First-principles data

## MoNiP [P-62m], (11-21) surface
PET-MAD results
transition-state energy for splitting CO by a learned potential, which relaxed the structures: -0.35 eV
adsorption energy of whole CO by a learned potential, which relaxed the structures: -2.31 eV
energy of CO's fragments side by side by a learned potential, which relaxed the structures: -1.61 eV

## hexagonal Ir6P4Sc [P-6, No. 174], (10-10) face
PET-MAD results
transition-state energy for splitting CO by a learned potential, which relaxed the structures: 0.59 eV
adsorption energy of whole CO by a learned potential, which relaxed the structures: -2.31 eV
energy of CO's fragments side by side by a learned potential, which relaxed the structures: 0.10 eV